Simulation summary

* SrMgO4 (C2): mBJ calculated bandgap energy 5.54 eV
* rutile VO2 (P42/mnm), +2.25% shear strain between [110] and [001]: DFT-HSE06 (remark: doubtful: the cells may be in different spin or electronic states, so their differences needn't come from the stated change) calculated bandgap energy 0.62 eV; vs measured: unstrained VO2 (monoclinic): band gap = 0.7 eV (semiconducting phase below 68 C)
* C6H4FNO (P21): HSE06+D3(BJ) calculated bandgap energy 1.88 eV
* NaSnBr3 (P21): GW (G0W0@r2SCAN) calculated bandgap energy 3.69 eV
* TiCuB (P-3m1): DFT-HSE06 calculated bandgap energy 0.00 eV
* RhCu2Al4 (C2/m): MS0 calculated bandgap energy 0.00 eV
* Al5Co2NiPt2 (Amm2), uniaxial [010] strain of +2.4%: DFT-r2SCAN calculated bandgap energy 0.00 eV
* SSb2Te2 (P2/m), +2% [010] uniaxial strain, lateral dimensions fixed: HSE06+D3 calculated bandgap energy 0.49 eV
* As2Ba2Hg (Cmc21): DFT-HSE06 calculated bandgap energy 0.65 eV
* Bi2ClInSe4 (C2/m): DFT-HSE06 calculated bandgap energy 1.64 eV
* Al2MnV (P4/mmm), -1.5% isotropic strain within the (001) plane: DFT-HSE06 calculated bandgap energy 0.00 eV
* Y6PbGe3Si4 (P1), -3% biaxial strain in the (001) plane: mBEEF calculated bandgap energy 0.00 eV
* Rb2S6Tb3Tl (C2/m), under an applied pressure of 1 GPa: DFT-r2SCAN calculated bandgap energy 1.28 eV
* C2CuK2O6 (Fdd2), under an applied pressure of 6 GPa: r2SCAN+D3(BJ) calculated bandgap energy 1.72 eV
* Ba4Cu4SSe4Te (P-1): PBEsol0 calculated bandgap energy 2.38 eV
* Au2GaMn (Fm-3m): DFT-PBEsol calculated bandgap energy 0.00 eV
* CdPb3Se2Te2 (R-3m), -0.75% isotropic strain within the (11-20) plane: B3PW91 calculated bandgap energy 1.36 eV
* InPd2Ta (P4/mmm), using the ZrPd2In cell parameters: DFT-HSE06 calculated bandgap energy 0.00 eV
* Be4Zn2Se5Te (P3m1), +1% biaxial strain in the (0001) plane, other dimensions held: GW (G0W0@HSE06) calculated bandgap energy 3.44 eV
* C2Ge5Si8Sn (Fmm2), under +2.25% shear between [100] and [010]: DFT-HSE06 calculated bandgap energy 0.00 eV
* As2Cd2Sr (P-3m1), uniaxial [0001] strain of +1.6%: TPSS calculated bandgap energy 0.18 eV
* CoPt6Sn (P4/mmm): DFT-r2SCAN calculated bandgap energy 0.00 eV
* La2Ni17 (R-3m): HSE12s calculated bandgap energy 0.00 eV
* C5Mo6 (C2/m): DFT-HSE06 calculated bandgap energy 0.00 eV